Calculated properties

- antipolar orthorhombic Hf0.5Zr0.5O2 (space group Pbca) in which yttrium and gallium substitute for 3.12% and 3.12% of the cations, respectively, and 1.56% of the oxygen sites are left empty to compensate, σ = 0, single SQS configuration, Hf15Zr15YGaO63: LDA (remark: not checked against measurements) ΔE relative to the polar Pca2_1 phase -13.3 meV per formula unit
- α-quartz SiO2(0001) with 9.7 F per nm², etch step (*O)SiF3 + HF(g) → *OH + SiF4(g) (HF breaking the last Si-O back bond; once the site has reacted with 1 HF), 1.44 nm² cell: r2SCAN+rVV10 (remark: one edge is a state of the slab's back) energy of the highest occupied state of the initial slab, referenced to vacuum -9.24 eV, lowest unoccupied level of the slab relative to the vacuum level before reaction -2.67 eV, slab HOMO energy vs. vacuum after reaction, with any gas-phase product removed -8.91 eV